DFT results

ordered Ge₀.₂₅Si₀.₇₅ in C2, No. 5, -4.5% (001) biaxial strain, out-of-plane dimension fixed by Tersoff (force field) -> elastic strain energy 57.34 meV per atom, average in-plane stress (σ_xx + σ_yy)/2 (tensile > 0) -10.21 GPa
Ba1 O6 Sn1 Ti2 in Imm2, No. 44 by SevenNet-l3i5+D3(BJ) (machine-learned potential) -> minimum optical phonon frequency ω_min at the Γ point (imaginary modes negative) 49.14 cm-1
TiCoGe2 in Pmn21 by PET-OMat-S (machine-learned potential) (remark: without LO-TO splitting) -> highest Γ-point phonon frequency 288 cm-1
ordered ZnS₀.₆₂₅Se₀.₃₇₅ in P3m1, No. 156, uniaxially strained by -1% along [11̄00] by HSE06@PBE -> theoretical bandgap energy 2.5 eV